{"formula": "Sc5TaC4", "sg": "C2/m", "xc": "r²SCAN", "reflectance at a wavelength of 450 nm [%]": 32, "reflectance at a wavelength of 550 nm [%]": 42, "reflectance at a wavelength of 633 nm [%]": 50, "reflectance at a wavelength of 650 nm [%]": 51}